Simulation summary

Formula & Symmetry & Case & Theory & Remark & Result \\
\hline
normal spinel magnesium aluminium oxide & - & Ce on the Al site (CeAl) & HSE06 & - & d$_{min}$(Ce–O), q = +1 2.17 Å; magnitude of the Ce displacement from its lattice site for defect charge +1 0.00 Å; d$_{min}$(Ce–O), q = 0 2.26 Å; magnitude of the Ce displacement from its lattice site for defect charge 0 0.01 Å; d$_{min}$(Ce–O), q = -1 2.28 Å; magnitude of the Ce displacement from its lattice site for defect charge -1 0.05 Å \\
reaction Ru(EtCp)(dmpd)(g) + 10 O3(g) → Ru(s) + 14 CO2(g) + 8 H2(g) + 2 H2O(g) & - & dmpd: 2,4-dimethylpentadienyl & rev-vdW-DF2 & this method missed its lab check, putting depositions too far uphill & electronic energy change of the reaction, ΔE -72.25 eV; Gibbs free energy of reaction at 200 °C and 1 bar partial pressure of each gas -81.23 eV; Gibbs free energy of reaction at 300 °C and 1 bar partial pressure of each gas -82.89 eV; Gibbs free energy of reaction at 400 °C and 1 bar partial pressure of each gas -84.55 eV \\
amorphous phase of In-Ga-Zn-O with 2:1:3 cation stoichiometry & - & Zn atom (bonded to 3 O; to 5 O without the defect; 2.33 Å from the defect) at an O vacancy holding two H (charge +2; as one H on metal and a hydroxyl; the missing O was bonded to 1 Ga and 3 Zn; nearest metals Zn at 1.9 Å, Zn at 2.0 Å, Zn at 2.3 Å, Ga at 3.1 Å and Zn at 3.4 Å) & r2SCAN & such values missed their lab check; a learned potential made the glass & electric quadrupole interaction constant C_Q(⁶⁷Zn) 39.7 MHz; EFG tensor asymmetry 0.81 \\
the reaction SiFN(CH3)2* → SiN(CH3)2* + F* on Ni/Si-terminated NiSi(010) (axes b < a < c) & - & - & optB88-vdW//rev-vdW-DF2 & not checked against measurements & ΔE$_{rxn}$ (species adsorbed separately) 0.13 eV \\
alpha-quartz germanium(IV) oxide & - & complex of N on the O site and N on the O site (NO–NO), charge +1, C1 symmetry, atom: one of the defect's two N, with 1 N and 2 Ge as neighbours & r2SCAN & - & maximum eigenvalue of the atom's 3×3 on-site Hessian block (all other atoms frozen) 39.1 eV/Å²; intermediate principal value of the onsite force-constant tensor Φ$_{ii}$ (all other atoms clamped) 24.7 eV/Å²; on-site force constant along the softest direction (all other atoms fixed) 4.71 eV/Å² \\
WN & Pm-3m & Cr on W's site & r2SCAN & not checked against measurements & dissolution energy of Cr with elemental bulk Cr and W as reference states 0.50 eV \\
interstitial H in amorphous Ga-Zn oxide (Ga:Zn = 1:2) & - & 156-atom sample no. 3, Fermi level at the conduction band minimum, against ½H2 & HSE06 (relaxed in HSE06) & a learned potential made the glass; the activation energy is too high, to judge by measurements & sum of the lowest formation energy and the long-range migration barrier, charge +1 0.67 eV \\
an extra Ir atom in amorphous Ga2O3 & - & charge 0, mean over cells & PBEsol on r2SCAN geometries & not checked against measurements; a learned potential made the glass; charge or spin leaves the guest in some cells & migration barrier over 10 Å from the lowest-energy site 3.21 eV \\